Simulation summary

When Cmc21 Rb2Se3(110) on Amm2 La4O4Se3(100) is calculated with r2SCAN+rVV10 with HSE06 band edges, the valence-band offset (Rb2Se3 minus La4O4Se3) is 0.29 eV and the conduction-band offset (Rb2Se3 minus La4O4Se3) is -0.40 eV. We ran DFT (r2SCAN) on crystalline Pt3Ir on amorphous Al2O3 with 7 O/nm² between them (remark: a learned potential made the glass) and found that its metal work function after separation from the dielectric is 6.513 eV and its unrelaxed work of adhesion is 1.457 J/m^2. We ran DFT (r2SCAN) on interfacial Se occupying an Ge-or-Si site in the PtSi(110)/Si0.5Ge0.5(111) contact (incorporated dose: 1.25x10^14 at/cm2) (remark: an idealized interface; this method failed its lab check) and found that its relative energy (Si site in bulk-like PtSi vs. main interface site) is 2.39 eV. We ran r2SCAN+rVV10 on the Pt2TlSe3 bilayer (remark: this method failed a lab check: normal stiffness) and found that its normal stiffness is 68.1 GPa/nm. When the junction between GaSb and Cd0.9375Mg0.0625Se, strained to GaSb (110) is calculated with HSE06 + spin-orbit coupling (remark: this method failed a lab check: barrier for electrons), the conduction-band offset (Cd0.9375Mg0.0625Se minus GaSb) is -0.647 eV. We ran r2SCAN+rVV10 on Pm-3m RuAl(100) on Pnma SrCO3(001) (remark: this method failed a lab check: work of separation) and found that its interface separation energy is 1.02 J/m^2. We ran r2SCAN with HSE06 band edges on Pt3Te4 in contact with 4H-SiC(0001) (remark: this method failed its lab check) and found that its n-type SBH is 1.09 eV and its p-type SBH is 2.05 eV. When cubic TaN(100) grown on cubic Si(100) is calculated with r2SCAN+rVV10 (remark: this method failed a lab check: work of separation), the interface separation energy is 2.12 J/m^2. We ran r2SCAN+rVV10 on rhombohedral SrSn2As2(0001) grown on tetragonal GeO2(100) and found that its shortest distance across the interface is 2.99 Å and its interface dipole potential step ΔV is -1.74 eV. When fluorite-type PrH2(111) grown on tetragonal MgF2(110) is calculated with r2SCAN+rVV10, the shortest distance across the interface is 1.94 Å and the interface dipole potential step ΔV is -0.74 eV. We ran r2SCAN+rVV10 with HSE06 band edges on the monoclinic La2Si2O7(011)/tetragonal SrWO4(001) interface and found that its valence-band offset (La2Si2O7 minus SrWO4) is 0.04 eV and its conduction-band offset (La2Si2O7 minus SrWO4) is 1.04 eV. When ScP in contact with Si(001) is calculated with DFT (r2SCAN), the interfacial energy is 1.25 J/m^2.